First-principles data

CdGeN2 (R-3m, no. 166); LDA (remark: without LO-TO splitting); highest-frequency Γ mode without LO–TO splitting: 899 1/cm
GaTi2 (P63/mmc, no. 194); LDA; calculated Eg: 0.00 eV
ThCs2BrCl4I (I4mm, no. 107); HSE06; calculated Eg: 5.11 eV
Sb4S5 (P21, no. 4); rVV10 (remark: doubtful); CBM effective mass: 0.72 m₀
CdAgPdHf (F-43m, no. 216); r2SCAN; E_form: -0.30 eV/atom
Ag4CaP2 (Cmmm, no. 65); HSE06; calculated Eg: 0.00 eV
W2VB2 (P4/mbm, no. 127); PBEsol; mean density of states in a window of roughly ±0.2 eV centred on EF: 0.482 states/eV per atom; isotropic shear modulus μ (Hill approximation): 222.6 GPa; Hill Young's modulus EH: 546.6 GPa; elastic stiffness coefficient c11: 628.9 GPa; elastic stiffness coefficient c12: 161.8 GPa; elastic stiffness coefficient c13: 208.9 GPa
NbTiP2 (R3m, no. 160), lattice parameters set to ScNbP2 values; r2SCAN; electron-phonon resistivity at 300 K: 57.3 μΩ·cm
Zr3CoPtNiAl3 (P-6); PBEsol; bulk modulus B: 157 GPa
In2ScAl2N5 (R3m); PBEsol (remark: doubtful); total (electronic + ionic) dielectric constant: 11.5
GaLa3O (Pm-3m, no. 221); PBEsol; mean density of states in a window of roughly ±0.2 eV centred on EF: 0.630 states/eV per atom; isotropic shear modulus μ (Hill approximation): 37.67 GPa; Hill Young's modulus EH: 96.78 GPa; elastic stiffness coefficient c11: 144.3 GPa; elastic stiffness coefficient c12: 40.12 GPa; elastic stiffness coefficient c44: 30.25 GPa
SnIn2ZnSb4 (I-42m, no. 121); PBEsol; elastic stiffness coefficient c44: 28.68 GPa; Poisson's ratio (Voigt–Reuss–Hill average): 0.290; longitudinal wave speed cL in a polycrystal: 3.605 km/s; polycrystalline transverse sound velocity: 1.960 km/s; Debye temperature from elastic constants: 203.4 K
AuCd-type PtMo, uniaxial [001] strain of +0.5%; PBEsol; mean density of states in a window of roughly ±0.2 eV centred on EF: 0.730 states/eV per atom; avg. Fermi velocity vF: 3.744 10⁵ m/s; strain energy per atom: 0.469 meV per atom; uniaxial stress (tension positive): 2.165 GPa
AlY3GeO8 (Cm, no. 8); r2SCAN+rVV10; CBM effective mass: 0.49 m₀
PtOsCaSi2 (I-4m2, no. 119); MACE-MPA-0 (machine-learned potential); softest optical mode frequency at q = 0 (negative if unstable): 110.3 1/cm
CdKP (P-6m2, no. 187); PBEsol; bulk modulus B: 34 GPa